First-principles data

Be3Hf on amorphous HfO2 by r2SCAN (remark: a learned potential made the glass; this method failed a lab check: effective work function on HfO₂) → effective work function 3.72 eV
P42/mnm IrO2(110) on C2/m As2Te3(001) by r2SCAN+rVV10 → shortest distance across 1.78 Å, interface dipole 1.84 eV